rev-vdW-DF2 gives WCl₆(ads) on Si-terminated t-WSi₂(112) (Cl precoverage = 6.4 nm⁻²) (1.24 nm² surface supercell) (remark: the surface itself rearranges; it may split as it lands; a ligand has nearly left the adsorbed molecule; the layer has a lower arrangement that the search missed; may include a further rebuilding of the surface) a nearest-neighbour Cl_ads–Si_surf distance of 2.21 Å and a largest W-Cl bond length inside the adsorbate of 2.81 Å.